r²SCAN gives the Ba4Cu2O7(001) surface in P2_1/c (top layer O, then Ba, O and Cu) a filled surface states above valence top of 0.27 eV and a tensile surface stress averaged over directions of 0.6 N/m.
r²SCAN gives the (102) surface of Ba2SrO3 in Fddd (ending in BaSrO2 over Ba2O2) a filled surface states above valence top of 0.13 eV and a tensile surface stress averaged over directions of 1.0 N/m.
r²SCAN predicts that the scheelite-type rubidium perrhenate(101) surface (top layer O, then O, Re and O) has a filled surface states above valence top of 0.46 eV and a tensile surface stress averaged over directions of 0.0 N/m.
r²SCAN+rVV10 gives the AgBaLaSSe2(130) surface in Cmcm (top layer Ag, then BaS) a filled surface states above valence top of 0.19 eV and a tensile surface stress averaged over directions of 0.6 N/m.
r²SCAN predicts that the BaGe4Rh2S6(001) surface in Pbca (top layer GeS, then Ge) has a filled surface states above valence top of 0.57 eV, an empty surface states below conduction bottom of 0.44 eV and a tensile surface stress averaged over directions of 0.2 N/m.
r²SCAN predicts that the Li3MnN3Sr(10-14) surface in R-3 (top layer Li (out of LiN), then N (out of LiN) and Li) has a filled surface states above valence top of 0.30 eV, an empty surface states below conduction bottom of 0.28 eV and a tensile surface stress averaged over directions of 0.7 N/m.
r²SCAN+U+rVV10 gives the (100) surface of Cs2MnBr4 in Pnma (ending in Cs over Br and Cs) a filled surface states above valence top of 0.11 eV and a tensile surface stress averaged over directions of 0.1 N/m.
r²SCAN gives the (112) surface plane of BaC4O4 (barium squarate) in I4/mcm (top layer O, then CO2) a filled surface states above valence top of 0.44 eV, an empty surface states below conduction bottom of 0.15 eV and a tensile surface stress averaged over directions of -0.1 N/m.
r²SCAN+rVV10 predicts that the (111) surface plane of Cs2PtCl4 (cesium tetrachloroplatinate) in P4/mmm (top layer Cl, then Cs2PtCl2) has a filled surface states above valence top of 0.25 eV and a tensile surface stress averaged over directions of 0.1 N/m.
r²SCAN+U gives the BaF4Fe(100) surface in Cmc2_1 (top layer half a layer of BaF4Fe, then BaF4Fe) a filled surface states above valence top of 0.13 eV, an empty surface states below conduction bottom of 0.33 eV and a tensile surface stress averaged over directions of 0.5 N/m.
r²SCAN predicts that the (111) surface of CuMgVO4 in Cmcm (ending in half a plane of MgO2 over Cu) has a filled surface states above valence top of 0.19 eV and a tensile surface stress averaged over directions of -1.0 N/m.
r²SCAN gives the CuO7Rb4Si2(10-1) surface in P-1 (top layer Rb, then Rb and 2 O) a filled surface states above valence top of 0.12 eV and a tensile surface stress averaged over directions of 0.4 N/m.